At the r2SCAN level, an O atom (bonded to 1 In and 2 Ga; 3.86 Å from the defect) at interstitial H (charge +1; as a hydroxyl; nearest metals Ga at 2.5 Å, Ga at 2.5 Å, Zn at 2.6 Å, In at 2.9 Å and In at 3.2 Å) in a-InGaZnO4 (low density, 4.75 g/cc) (remark: not checked against measurements; a learned potential made the glass; the structure isn't a minimum in HSE06; without the cell's charged background, about 0.2 eV higher per unit of positive charge; with the core hole its sign may differ) shows an initial-state oxygen 1s core-electron binding energy minus its mean value in the film without defects of 0.15 eV and an initial-state chemical shift of the O 1s XPS binding energy from the same atom's defect-free value of 0.21 eV.
According to HSE06, C on O's site next to interstitial H in α-quartz SiO2 in P3221 (charge 0, spin 1/2, about C1 symmetry, nucleus: O with 2 Si at 1.60 to 1.62 Å, 2.75 Å from the atom with the most spin) has a Fermi contact hyperfine coupling a_iso of ¹⁷O of -10.9 MHz, a uniaxial hyperfine constant b of the oxygen-17 nucleus (A∥ = a + 2b) of -3.19 MHz, a ¹⁷O nuclear quadrupole coupling e²Qq/h of -5.04 MHz, a nuclear quadrupole coupling asymmetry η of 0.24, a Voronoi spin population of the atom of 0.019 electrons and a s-orbital spin population in the atom's PAW sphere of 0.001 electrons.